| Crystal | Symmetry | Case | measured | Theory | Remark | Ionisation energy [eV] |
|---|---|---|---|---|---|---|
| BN | P-6m2, no. 187 | 2D form, 2-layer-thick film | - | SCAN | doubtful | 6.11 |
| 3C-SiC | - | (110) face, d_slab = 4.6 Å, hydrogen termination | - | DFT (LDA) | - | 5.24 |
| MgSiN2 | R3m | (11-20) surface, 4.6 Å film | - | HSE06@PBE | - | 5.95 |
| ZrHfO4 | - | 2D form | - | optB88-vdW | - | 7.93 |
| Cd2SnO4 | - | (010) film, about 10 Å thick, with Mg for the outermost Cd | - | HSE06@PBE | - | 7.75 |
| rock-salt SnTe | Fm-3m, no. 225 | (001) face, 9.4 Å thick | - | DFT (LDA) | - | 4.45 |
| Hf2ZrSe6 | C2/m | sheet, 1 layer | - | PBE+D3(BJ) | - | 5.48 |
| tetragonal InAgSe2 | - | (110) face, 8.8 Å thick | - | DFT (LDA) | - | 5.75 |
| LaSO | Cmce, no. 64 | (110) face, 10.9 Å thick | - | DFT (LDA) | - | 3.53 |
| Ga3AsSb2 | I-4m2, no. 119 | (100) face, 4.2 Å thick | - | DFT (r2SCAN) | - | 5.01 |
| ZrO2 | - | slab cut parallel to the (100) plane, around 8 Å in thickness | - | r2SCAN+rVV10 | - | 7.65 |
| orthorhombic perovskite MgNaF3 | - | (001) face, 8.0 Å thick | - | r2SCAN+rVV10 | - | 8.41 |
| SnF4 | I4/mmm | sheet, 1 layer | - | HSE06@PBE | - | 12.56 |
| M'-TaLuO4 | - | (010) face, 16.2 Å thick | - | DFT-PBE | - | 7.73 |
| Zr4N4Cl3Br | - | neutral Br-on-Cl antisite (BrCl) (site 2 of 2) in a sheet, 36 atoms per supercell | - | r2SCAN+D3(BJ) | doubtful | 6.81 |
| WMoTe4 | - | sheet | - | DFT-PBEsol | - | 4.85 |
| monoclinic Ga2S3 | Cc | (010) surface, 9.8 Å film | - | HSE06@PBE | - | 6.94 |
| Cd2PI | R3m | (11-20) surface, 6.5 Å film | - | DFT-PBEsol | - | 5.44 |
| ScAuO2 | P63/mmc, no. 194 | (10-10) face, 5.6 Å thick | - | DFT-PBEsol | - | 5.38 |
| Ge2BiSb3Te8 | Pm, no. 6 | 2D form, 1L | - | HSE06@PBE | doubtful | 5.32 |
| cubic K2SiF6 | Fm-3m | (110) surface, 5.8 Å film | - | HSE06@PBE | - | 10.07 |
| HfS3 | P21/m, no. 11 | 2D form, 2-layer-thick film | - | optB88-vdW | - | 5.97 |
| WSiO4 | I41md | (110) surface, 6.5 Å film | - | DFT-PBE | - | 4.72 |
| Mo2S3Se | P21/m, no. 11 | 2D form, 1L | - | optB88-vdW | doubtful | 5.89 |
| SnO2 | Pbca, no. 61 | (010) face, 4.8 Å thick | SnO2 (P42/mnm): ionisation energy 7.9 eV | DFT-PBEsol | - | 8.26 |
| rock-salt ScN | Fm-3m | (001) surface, 4.5 Å film | - | PW91 | - | 3.13 |
| half-Heusler BiPtY | - | (110) face, 9.5 Å thick | - | DFT-PBEsol | doubtful: the k-points may have missed a band edge, or a crossing of bands | 3.67 |
| RuWO4 | P-421m, no. 113 | (100) face, 7.1 Å thick | - | DFT (r2SCAN) | - | 5.86 |
| ZnSe | - | slab cut parallel to the (11-20) plane, roughly 8 Å in thickness, outermost Se sites occupied by Te | - | r2SCAN+D4+SOC | - | 5.69 |
| Cd5STe4 | R3m, no. 160 | (11-20) face, 6.8 Å thick | - | DFT-PBEsol | - | 5.36 |
| Al3GaN4 | P3m1, no. 156 | (11-20) face, 4.7 Å thick | - | DFT-PBEsol | - | 5.46 |
| Ga3PAs2 | Imm2, no. 44 | (100) face, 3.9 Å thick | - | DFT-PBEsol | - | 5.33 |